DFT results

PuBr3 (plutonium tribromide) (space group Cmcm), atomically thin sheet, 1 layer by rVV10+SOC → magnetic moment 1.18 μ_B/atom
Cu1 Pt7 (space group Fm-3m), Li_Cu defect, 1 in 4 by HSE06 → substitution energy E_sub -1.39 eV
Al4 As4 In1 Sb1 (space group R3m) by r2SCAN → theoretical energy band gap 1.04 eV
Pt2PdNi3 (space group P3m1) by PBEsol → polycrystalline shear wave velocity 2.571 km/s, ΘD (elastic) 365.1 K
FeRuGa (space group Pm) by PBEsol+DMFT → maximum long-time d-shell magnetic moment in the paramagnetic phase 2.416 Bohr magnetons, instantaneous d-shell moment (maximum over sites) 2.682 Bohr magnetons
Au1 La5 Sn2 (space group Pbam), (100) face, 12.1 Å film by r2SCAN → electronic density of states near the Fermi level (within about 0.2 eV) 0.883 states/eV per atom
Se4 Sn2 Te2 Ti1 (space group C2/m) by HSE06 (remark: doubtful: it includes the strain energy of another functional's geometry) → Sn2TiSe6–Sn2TiTe6 mixing energy (P-31m endmembers as reference) 17.47 meV per atom
F3 Ga1 H3 N1 (space group C2), P_N defect, 1 in 6 by HSE06 → cell parameter a 5.473 angstrom, length of lattice vector b 10.36 angstrom, c-axis length 5.488 angstrom, mean dopant-site bond length (CN = 3) 1.394 angstrom, ΔV_atom/V_atom 4.757 %
MgLa3Al, (001) film, about 11 Å thick ({110} on the underlying tetragonal axes), with Sm for the outermost La by PBEsol → electronic density of states near the Fermi level (within about 0.2 eV) 2.785 states/eV per atom, degree of spin polarisation around EF 65.27 %, largest local spin magnetic moment μ_spin 5.856 Bohr magnetons
ScBiO3 (space group R-3), neutral Bi vacancy, 30-atom cell by r2SCAN (remark: doubtful) → net μ_spin per cell 0.420 Bohr magnetons, largest local spin magnetic moment μ_spin 0.072 Bohr magnetons
Al1 Fe6 Ga1 (space group P4/mmm) by PBEsol → electronic density of states near the Fermi level (within about 0.4 eV) 0.709 states/eV per atom, degree of spin polarisation around EF -16.42 %, largest local spin magnetic moment μ_spin 2.332 Bohr magnetons
Cl6 Rb2 Ta1 (space group Fm-3m) by PET-MAD-S 1.6 (machine-learned potential) → isotropic shear modulus μ (Hill approximation) 8.31 GPa, Hill Young's modulus EH 20.92 GPa, c11 21.79 GPa, c12 10.83 GPa, c44 10.98 GPa, Voigt-Reuss-Hill Poisson ratio ν_VRH 0.259
SrCaSi2N2 (space group P21/m) by PBEsol → electronic density of states near the Fermi level (within about 0.4 eV) 0.137 states/eV per atom
Ag6 Pd7 (space group R-3m), (10-11) face, 13.3 Å film by HSE12s → theoretical energy band gap 0.00 eV
Al3 As5 B2 (space group I-4m2), Ge_B defect, 1 in 10 by r2SCAN → theoretical maximum gap around the Fermi energy 0.682 eV, theoretical electronic gap between occupied and empty levels 0.000 eV
Cu8 P8 Pr1 Y3 (space group I4mm) by PBEsol+SOC → theoretical energy band gap 0.00 eV
In2 Sc1 Zn1 (space group Cmcm) by PET-OMat-S (machine-learned potential) → average volume per atom 21.2 Å³/atom
Ba2Mn2CoNiP4 (space group C222) by SOGGA11 → average volume per atom 18.9 Å³/atom
Cl1 Li1 O2 (space group P42/ncm), atomically thin sheet, 3 layers by rev-vdW-DF2 → theoretical smallest direct gap 2.444 eV
Ca2 Ga1 Pt4 Zn3 (space group P-4m2), V_Pt (q = 0) defect (site 1 of 3), 30-atom cell, from the pure elements by N12 (remark: doubtful: it includes the strain energy of another functional's geometry) → ΔEf 1.59 eV
Al8 Co5 Pt1 (space group P2/m) by GAM (remark: doubtful: it includes the strain energy of another functional's geometry) → formation energy -0.27 eV per atom
Ge5 S2 Se1 Te2 (space group Cm), (010) face, 4.0 Å film by HSE06 → ionization energy 5.32 eV
HfSe2 (hafnium diselenide) (space group R-3m) by HSE12 → theoretical energy band gap 1.30 eV [expt.: HfSe2 (P-3m1): band gap 1.1 eV]
Mg4Rh7As6 (space group Im-3m), Mn substituting for Mg, 1 in 8 by MACE-MPA-0 (machine-learned potential) → substitution energy E_sub 1.20 eV
Al2 La1 Y4 (space group R-3m), (10-11) face, 13.5 Å film by v2-sregTM → work function Φ 3.16 eV
MgLaCu2Ga2 (space group P-3m1) by HSE06 (remark: doubtful: it includes the strain energy of another functional's geometry) → formation energy -0.42 eV per atom
Cd2 Hg1 Mg1 Te4 (space group P3m1), V_Mg (q = 0) defect, 32-atom cell by HSE06 (remark: doubtful: the moment doesn't fit the electron count, so bands are partly filled on this k-mesh) → theoretical maximum gap around the Fermi energy 0.980 eV, theoretical electronic gap between occupied and empty levels 0.000 eV, net μ_spin per cell 1 Bohr magnetons, largest local spin magnetic moment μ_spin 0.185 Bohr magnetons
Al1 As1 S1 Si1, atomically thin sheet by HSE06 → cell parameter a 3.639 angstrom, vertical distance between the top and bottom atoms 4.519 angstrom
Bi2 Hg1 Sn2 (space group P-1), (001) face, 17.2 Å film by r2SCAN → electronic density of states near the Fermi level (within about 0.2 eV) 0.472 states/eV per atom
cubic Zr2C (space group Fd-3m) by LDA → electronic density of states near the Fermi level (within about 0.4 eV) 0.469 states/eV per atom
P5 Sb1 (space group P21/m), (001) face, 16.3 Å film by PBEsol → work function Φ 4.79 eV
Ca2 In1 Ir2 Sn3 (space group Cm) by PBEsol → ΘD (elastic) 257.7 K